r²SCAN+D3(BJ) predicts that As substituting for S (site 5 of 5) in monoclinic Sn4S5SeTe2 in Pm (substitution level 1/10) has a DOS near EF (about ±0.4 eV) of 0.198 states/eV per atom.
r2SCAN gives the neutral Si vacancy (5-fold site) in orthorhombic ZrPd2Si2 in Cmc21 (relative to the pure elements, supercell of 30 atoms) a formation energy of 2.08 eV.
r²SCAN+D3(BJ)-ATM predicts that S substituting for O (next to 2 Ir) in tetragonal Ca2Ir2O7 in I41/amd (substitution level 1/28) has a substitutional energy of 2.65 eV.
GAM predicts that P substituting for S (next to 4 Cd) in tetragonal BeCd4S5 in I-4 (substitution level 1/15) has a net magnetic moment of the simulation cell (spin only) of 0.999 Bohr magnetons and a largest on-site spin moment of 0.217 Bohr magnetons.
PBEsol predicts that rhombohedral FrK2Ag3Bi2 in R-3m has an average volume per atom of 33.0 A^3/atom.
r2SCAN predicts that the neutral K vacancy (site 1 of 2) in monoclinic K2TaNbO6 in Cm (relative to the pure elements, supercell of 30 atoms) has a formation energy of 5.01 eV.
DD-r²SCANH predicts that half-Heusler ZrPdGe has a calculated widest DOS gap near the Fermi level EF of 0.939 eV and a calculated ε(lowest unoccupied) − ε(highest occupied) of 0.939 eV.
PBEsol gives Li substituting for Ag (10-fold site) in triclinic SrAg8Ga4 in P-1 (substitution level 1/16) a DOS near EF (about ±0.4 eV) of 0.305 states/eV per atom.
PBEsol predicts that orthorhombic HfZr5In6 in Immm has an average volume per atom of 21.2 A^3/atom.
r²SCAN+D3(BJ) gives VSe2H in R3m an electron band mass of 0.84 m_0.
HSE06 predicts that a neutral H interstitial in trigonal RbNaIrF6 in P312 (calculated in a cell of 27 atoms) has a calculated widest DOS gap near the Fermi level EF of 2.556 eV, a calculated ε(lowest unoccupied) − ε(highest occupied) of 0.078 eV, a net magnetic moment of the simulation cell (spin only) of 2 Bohr magnetons and a largest on-site spin moment of 0.635 Bohr magnetons.
PBEsol gives a (100) film of AgAlO2 (about 11 Å thick, with Au for the outermost Ag) an ionization potential of 6.08 eV.
PBEsol predicts that vanadium substituting for Hf (site 1 of 2) in trigonal Pb3Hf2TiO9 in P3m1 (substitution level 1/4) (remark: doubtful) has a calculated widest DOS gap near the Fermi level EF of 1.242 eV.
HSE06 predicts that monoclinic Ti2Se(100) surface in C2/m (film thickness 13.7 Å) (remark: doubtful: it includes the strain energy of another functional's geometry) has a γ_surf of 1.02 J m-2.
HSE03 predicts that the (110) surface of InSn3Se4 in P4/mmm (14.8 Å film) (remark: doubtful: it includes the strain energy of another functional's geometry) has a γ_surf of 0.18 J m-2.
HSE06 predicts that In substituting for Sn in monoclinic SrLa2SnO6 in P21/c (substitution level 1/4) (remark: doubtful: a hybrid seldom loses a moment, so this one has probably kept a false state from its start) has a calculated widest DOS gap near the Fermi level EF of 3.087 eV, a calculated ε(lowest unoccupied) − ε(highest occupied) of 0.000 eV, a net magnetic moment of the simulation cell (spin only) of 0.000 Bohr magnetons and a largest on-site spin moment of 0.193 Bohr magnetons.
PBEsol predicts that Pb substituting for Ti (3-fold site) in epsilon-TiO (substitution level 1/18) has a substitutional energy of 4.81 eV.
r2SCAN predicts that the (10-10) surface of KN3 in R-3m (10.7 Å film) has an electron affinity (EA) of 1.37 eV.
PBEsol+DMFT gives cubic WCo2 in Fd-3m a highest long-lived on-site d-electron moment in the paramagnetic (PM) phase of 0.330 Bohr magnetons, a highest instantaneous on-site magnetic moment of the d electrons of 1.514 Bohr magnetons and an effective mass enhancement of 1.431.
HSE06 predicts that a neutral Zr vacancy (14-fold site) in Zr5Al2Sb in Fmmm (32-atom cell, from the pure elements) (remark: doubtful: it includes the strain energy of another functional's geometry) has a formation energy of 2.64 eV.
LDA predicts that Cd substituting for In (site 2 of 7) in In7GaSe6S2 in P3m1 (1 in 21) (remark: doubtful: it includes the strain energy of another functional's geometry) has a substitutional energy of 0.85 eV.
OFR2 gives cubic Sr3AlO in Pm-3m a DOS near EF (about ±0.4 eV) of 0.683 states/eV per atom.
PBEsol gives Te substituting for Br in monoclinic HfCl2Br2 in P2/c (substitution level 1/12) a net magnetic moment of the simulation cell (spin only) of 1 Bohr magnetons and a largest on-site spin moment of 0.865 Bohr magnetons.
HSE06 predicts that Bi substituting for Ge in cubic La4Ge3 in I-43d (substitution level 1/12) (remark: doubtful) has a DOS near EF (about ±0.4 eV) of 0.465 states/eV per atom.